compound & system & functional & remark & IR intensity gain per cell, expressed as a single line of equal peak height [km/mol] \\
\hline
(101)-oriented alpha-cristobalite SiO$_{2}$ with 4.9 Q3 Si-OH surface sites per nm² & gain peak (mostly the symmetric C-H stretch of CH2 bonded to two C; the lower in wavenumber of 2 such) in the infrared difference spectrum (after less before, reacting groups only, field normal to the surface, 20 cm-1 line width) of the step O-H* + Ir(EtCp)(cod) → O-Ir(cod)* + EtCpH (cod = 1,5-cyclooctadiene), 1.6 nm² supercell & r2SCAN+rVV10 & not checked against measurements; the product may have lower forms & 24 \\
clean Si(001)-2×1 & gain peak (mostly the scissor of BH2 bonded to C and Si) in the infrared difference spectrum (after less before, reacting groups only, field normal to the surface, 20 cm-1 line width) of the step BH3(g) → BH2* + H* (at the two atoms of one dimer (bare Si and bare C)), 2.4 nm² cell & r2SCAN+rVV10 & not checked against measurements; the product may have lower forms & 9.6 \\